Computed values

ferroelectric LiNbO3 in R3c (+2.4% biaxial strain parallel to (10-10), zero out-of-plane strain) was studied in GGA-PBEsol, where its mean distance to the nearest neighbour equals 1.926 Å, its shortest distance from O to its first shell of neighbours equals 1.875 Å and its longest distance from O to its first shell of neighbours equals 2.286 Å.